Calculated properties

ZrO2 in the tetragonal P42/nmc structure with Nd replacing 6.25% of the cations, charge-balanced by vacancies on 1.56% of the O sites, -2% biaxial strain relative to the polar phase's (111) plane, lowest-energy orientation for this phase, one Zr30Nd2O63 SQS cell; r2SCAN (remark: not checked against measurements; the tetragonal cell is distorted, and is tetragonal only on average); mean optical dielectric constant: 5.01
gaseous YCl2Br, name: bromodichloroyttrium; binary-encounter-Bethe (BEB) theory on G0W0 levels//ωB97X-D3(BJ) (remark: not checked against measurements); total electron ionization cross section at 12 eV: 0.323 Å²; total electron ionization cross section at 15 eV: 3.07 Å²; total electron ionization cross section at 20 eV: 7.06 Å²; total electron ionization cross section at 30 eV: 11.7 Å²; total electron ionization cross section at 50 eV: 15.1 Å²; total electron ionization cross section at 70 eV: 15.4 Å²
the reaction SiH3N(CH3)2* → SiH2N(CH3)2* + H* on Si-terminated tetragonal WSi2(112) precovered with 18.5 W per nm², 1.24 nm² cell; harmonic transition-state theory on rev-vdW-DF2 (remark: this method missed its lab check on clean surfaces' barriers; the saddle has no imaginary mode on a rigid slab; the layer is metastable; may be too fast, as any rise to the separated fragments isn't counted); log10 of the reactive sticking probability at 300 °C: 0.0
tetragonal (P42/nmc) HfO2 with Ca on 3.12% of the cation sites, compensating vacancies on 1.56% of the O sites and uncompensated vacancies on 1.56% of the O sites, stress-free, one quasi-random Hf31CaO62 cell; LDA (remark: not checked against measurements; the tetragonal cell is distorted, and is tetragonal only on average); mean optical dielectric constant: 5.30